First-principles data

GeBiSbTe4 (No. 166), +1% strain applied along the [1-100] axis by rVV10 -> mean transverse strain -0.364 %
ordered Mg0.6Zn0.4O (No. 166), -1% strain applied along the [1-100] axis by DFT (PBEsol) -> mean transverse strain 0.250 %
SnSi5C3Ge3 (No. 156), +1% strain applied along the [0001] axis by DFT (PBE) -> mean transverse strain -0.162 %
Li2HfWO6 (No. 146), +2.4% strain applied along the [0001] axis by DFT (PBE) -> mean transverse strain -0.684 %
MnFe2Ni9 (P-3m1), +3% uniaxial strain along [11-20] by DFT (PBEsol) -> mean transverse strain -0.852 %
CdZn3S3Se (R3m), -0.5% uniaxial strain along [0001] by DFT (PBEsol) -> mean transverse strain 0.133 %
MnCo2 (No. 164), -1% strain applied along the [1-100] axis by DFT (PBEsol) -> mean transverse strain 0.262 %
BiSbTe3 (No. 160), +0.75% strain applied along the [1-100] axis by PBE+D3(BJ) -> mean transverse strain -0.239 %
rhombohedral LaGaO3 (R-3c), +0.75% uniaxial strain along [0001] by DFT (PBE) -> mean transverse strain -0.166 %
ordered WS1.5Te0.5 (No. 156), -1% strain applied along the [1-100] axis by rev-vdW-DF2 -> mean transverse strain 0.185 %
2H-elemental silicon, +2.4% strain applied along the [0001] axis by r2SCAN meta-GGA -> mean transverse strain -0.314 %
In3GaTeSe3 (No. 156), -3.6% strain applied along the [1-100] axis by PBE+D3(BJ) -> mean transverse strain 1.002 %
Ga6AlP7 (R3m), +1% uniaxial strain along [11-20] by DFT (PBE) -> mean transverse strain -0.221 %
YSc2N3 (No. 164), -2% strain applied along the [0001] axis by DFT (PBE) -> mean transverse strain 0.398 %
Mn2CuCoGe2 (No. 187), +0.8% strain applied along the [1-100] axis by DFT (PBE) -> mean transverse strain -0.255 %
MoWSe4 (P-3m1), +2.4% uniaxial strain along [11-20] by PBE+D3(BJ) -> mean transverse strain -0.436 %